First-principles data

ordered Ge0.5Si0.5O2 in C2221, #20 by r2SCAN -> ΔEf -2.40 eV per atom
GeSb2Te4 (GST124) in R3m, #160, 2D sheet, 1-layer by r2SCAN+rVV10 (remark: doubtful) -> ionization energy 5.22 eV
HfV2Si in Fm-3m, #225, neutral vanadium monovacancy, 32 atoms per supercell, pure elements as reference by PET-OMat-S (machine-learned potential) -> E_form 0.33 eV
Zn6Sr3SbAs5 in P31m, #157 by PET-OMAD-S (machine-learned potential) -> polycrystalline transverse sound velocity 2.336 km/s, Debye characteristic temperature from elastic data 273.8 K